First-principles data

Si(111) surface with H termination, reaction Si2H6(g) + H* → SiH3* + SiH4(g) (exchange with a surface group; the molecule's Si atom gives one of its own H atoms to the leaving group, and takes the surface's) at a surface Si atom, slab model with a 1.15 nm² lateral cell | transition-state theory on ωB97M-V//r2SCAN+rVV10 with a CCSD(T) cluster correction (remark: not checked against measurements; a higher saddle may lie on the way) | log10 of the rate of crossing the barrier in s⁻¹ (from the gas at 1 Torr, per free site, 400 °C) -9.5 | log10 of the rate of crossing the barrier in s⁻¹ (from the gas at 1 Torr, per free site, 600 °C) -6.6 | log10 of the rate of crossing the barrier in s⁻¹ (from the gas at 1 Torr, per free site, 800 °C) -4.8 | log10 of the rate of crossing the barrier in s⁻¹ (from the gas at 1 Torr, per free site, 1000 °C) -3.5 | log10 of the rate constant of crossing the barrier in s⁻¹ (from the adsorbed state, 400 °C) -1.6 | log10 of the rate constant of crossing the barrier in s⁻¹ (from the adsorbed state, 600 °C) 1.5
Si0.5Ge0.5(100)-(2×1), with one H on each dimer atom, reaction Si-H* + AlMe3 → Si-AlMe2* + CH4 (ligand exchange on a hydrogen-ended surface), 1.22 nm² cell | transition-state theory on HSE06-D3(BJ)//r2SCAN+rVV10 (remark: not checked against measurements; one random arrangement of the alloy) | log10 of the rate of crossing the barrier in s⁻¹ (from the gas at 1 Torr, per free site, 100 °C) -4.6 | log10 of the rate of crossing the barrier in s⁻¹ (from the gas at 1 Torr, per free site, 200 °C) -3.6 | log10 of the rate of crossing the barrier in s⁻¹ (from the gas at 1 Torr, per free site, 300 °C) -2.8 | log10 of the rate of crossing the barrier in s⁻¹ (from the gas at 1 Torr, per free site, 400 °C) -2.3 | log10 of the rate constant of crossing the barrier in s⁻¹ (from the adsorbed state, 100 °C) -0.1 | log10 of the rate constant of crossing the barrier in s⁻¹ (from the adsorbed state, 200 °C) 2.5
Ge(111) surface with H termination, reaction SiCl4(g) + H* → SiCl3* + HCl(g) (exchange with a surface group; the two bonds swap partners) at a surface Ge atom, slab model with a 1.25 nm² lateral cell | transition-state theory on RPBE//r2SCAN+rVV10 (remark: not checked against measurements) | log10 of the rate of crossing the barrier in s⁻¹ (from the gas at 1 Torr, per free site, 300 °C) -22.1 | log10 of the rate of crossing the barrier in s⁻¹ (from the gas at 1 Torr, per free site, 400 °C) -18.4 | log10 of the rate of crossing the barrier in s⁻¹ (from the gas at 1 Torr, per free site, 500 °C) -15.6
β-Si₃N₄(0001) surface with 6.0 NH₂ and 6.0 NH groups per nm², etch step (*N)SiF3 + H2O(g) → *NH + SiF3(OH)(g) (H2O breaking the last Si-N back bond; once the site has reacted with 2 HF; the site also has a dative bond), periodic surface cell, 1.50 nm² in area | transition-state theory on HSE06-D3(BJ)//r2SCAN+rVV10 (remark: r2SCAN+rVV10 missed its lab check on barriers; the reference surface relaxed to a lower form) | log10 of the rate of crossing the barrier in s⁻¹ (from the gas at 1 Torr, per free site, 25 °C) -9.7 | log10 of the rate of crossing the barrier in s⁻¹ (from the gas at 1 Torr, per free site, 250 °C) -5.0 | log10 of the rate of crossing the barrier in s⁻¹ (from the gas at 1 Torr, per free site, 600 °C) -2.3 | log10 of the rate constant of crossing the barrier in s⁻¹ (from the adsorbed state, 25 °C) -6.9 | log10 of the rate constant of crossing the barrier in s⁻¹ (from the adsorbed state, 250 °C) 1.0 | log10 of the rate constant of crossing the barrier in s⁻¹ (from the adsorbed state, 600 °C) 5.3
α-cristobalite SiO₂(101) terminated by 4.9 non-geminal single silanol groups per nm², reaction O-SiMe3* + H → O-SiMe2(CH2)* + H2 (hydrogen abstraction by a radical; following O-H* + SiMe3(NMe2) → O-SiMe3* + HNMe2; the grafted Si is bonded to one O of the surface), slab model with a 1.63 nm² lateral cell | transition-state theory on RPBE//r2SCAN+rVV10 (remark: not checked against measurements) | log10 of the rate of crossing the barrier in s⁻¹ (from the gas at 1 Torr, per free site, 100 °C) 2.4 | log10 of the rate of crossing the barrier in s⁻¹ (from the gas at 1 Torr, per free site, 200 °C) 3.0 | log10 of the rate of crossing the barrier in s⁻¹ (from the gas at 1 Torr, per free site, 300 °C) 3.4 | log10 of the rate of crossing the barrier in s⁻¹ (from the gas at 1 Torr, per free site, 400 °C) 3.7
clean bixbyite In₂O₃(111), ligand transfer O* + CCl4 → O-CCl3* + Cl*, which hands Cl to a top In atom (originally bonded to 5 O), periodic surface cell, 1.78 nm² in area | transition-state theory on RPBE//r2SCAN+rVV10 (remark: not checked against measurements; a lower path may exist; the ligand ends on another atom) | log10 of the rate of crossing the barrier in s⁻¹ (from the gas at 1 Torr, per free site, 150 °C) -7.5 | log10 of the rate of crossing the barrier in s⁻¹ (from the gas at 1 Torr, per free site, 250 °C) -5.6 | log10 of the rate of crossing the barrier in s⁻¹ (from the gas at 1 Torr, per free site, 350 °C) -4.3
otherwise H-passivated 4H-SiC(0001), reaction C2H2(g) → C2H2* (addition to dangling bonds; one C atom bonds to the bare site) at a bare Si atom, neighbouring Si site occupied by H, cell area 0.98 nm² | transition-state theory on HSE06-D3(BJ)//r2SCAN+rVV10 (remark: r2SCAN+rVV10 missed its lab check on barriers) | log10 of the rate of crossing the barrier in s⁻¹ (from the gas at 1 Torr, per free site, 1100 °C) 4.5 | log10 of the rate of crossing the barrier in s⁻¹ (from the gas at 1 Torr, per free site, 1350 °C) 4.6 | log10 of the rate of crossing the barrier in s⁻¹ (from the gas at 1 Torr, per free site, 1600 °C) 4.6
clean Si(001)-(2×1) with one Ga atom in the nearest equivalent top-layer site not bonded to the reaction site, reaction AsH3(g) → AsH2* + H* (dissociative adsorption) at the two atoms of one dimer (bare Si and bare Si), slab model with a 2.36 nm² lateral cell | transition-state theory on r2SCAN+rVV10 (remark: this method missed its lab check on barriers) | log10 of the rate of crossing the barrier in s⁻¹ (from the gas at 1 Torr, per free site, 400 °C) 4.5 | log10 of the rate of crossing the barrier in s⁻¹ (from the gas at 1 Torr, per free site, 600 °C) 4.1 | log10 of the rate of crossing the barrier in s⁻¹ (from the gas at 1 Torr, per free site, 800 °C) 3.9 | log10 of the rate of crossing the barrier in s⁻¹ (from the gas at 1 Torr, per free site, 1000 °C) 3.7 | log10 of the rate constant of crossing the barrier in s⁻¹ (from the adsorbed state, 400 °C) 9.1 | log10 of the rate constant of crossing the barrier in s⁻¹ (from the adsorbed state, 600 °C) 9.9
fluorinated β-Ga2O3(010), with 2.9 terminal F and 8.7 bridging F per nm², etch step *GaF3 + HF(g) → *GaF3-F + H (on 1 O) (HF splitting its H-F bond), simulation box with 1.37 nm² in-plane area | transition-state theory on RPBE//r2SCAN+rVV10 (remark: not checked against measurements; the surface is metastable, as it has a lower form) | log10 of the rate of crossing the barrier in s⁻¹ (from the gas at 1 Torr, per free site, 600 °C) 0.2 | log10 of the rate constant of crossing the barrier in s⁻¹ (from the adsorbed state, 25 °C) -4.7 | log10 of the rate constant of crossing the barrier in s⁻¹ (from the adsorbed state, 250 °C) 3.0 | log10 of the rate constant of crossing the barrier in s⁻¹ (from the adsorbed state, 600 °C) 7.1
bare monoclinic HfO2(001), etch step SF6(g) → 2 F (each on 2 Hf) + SF4 (on 1 O) (SF6 breaking its S-F bond), 1.06 nm² cell | transition-state theory on HSE06-D3(BJ)//r2SCAN+rVV10 (remark: not checked against measurements; the surface is metastable, as it has a lower form) | log10 of the rate of crossing the barrier in s⁻¹ (from the gas at 1 Torr, per free site, 25 °C) -16.4 | log10 of the rate of crossing the barrier in s⁻¹ (from the gas at 1 Torr, per free site, 250 °C) -7.8 | log10 of the rate of crossing the barrier in s⁻¹ (from the gas at 1 Torr, per free site, 600 °C) -3.0 | log10 of the rate constant of crossing the barrier in s⁻¹ (from the adsorbed state, 25 °C) -10.7 | log10 of the rate constant of crossing the barrier in s⁻¹ (from the adsorbed state, 250 °C) -0.2 | log10 of the rate constant of crossing the barrier in s⁻¹ (from the adsorbed state, 600 °C) 5.5